Simulation summary

Formula & Space group & Case & Method & Result & measured \\
\hline
I1 Mn1 Y1 & P$\bar{3}$m1, no. 164 & u: 6.0, j: 0.82, double counting: following, kelvin: 600 & PBEsol+DMFT at 600 K with U = 6 eV and J = 0.82 eV, paramagnetic & DMFT spectral gap in the paramagnetic state 0.0 eV; DMFT mass renormalization 2.8; γ per formula unit (DMFT) 7.8 mJ/(mol K²); largest persistent on-site moment along one axis in the paramagnetic DMFT solution 1.8 Bohr magnetons; largest DMFT instantaneous on-site magnetic moment (z component) 2.80 Bohr magnetons & - \\
KHg2Cl3 & P4/nmm & - & r2SCAN+rVV10 & mean atomic volume 27.0 Å3/atom & - \\
Na3La2Sb3 & R-3m & - & r2SCAN+rVV10 & ΔH$_f$ -0.99 eV/atom & - \\
CoAsS & Pca21 & - & mBJ & computed E$_g$ (mBJ) 1.27 eV & band gap = 0.5 eV (cobaltite) \\